1. cubic HfTaIr6 (Fm-3m, cubic): sX-LDA (remark: doubtful: it includes the strain energy of another functional's geometry) mixing enthalpy with respect to Pm-3m TaIr3 and Pm-3m HfIr3 -11.28 meV/atom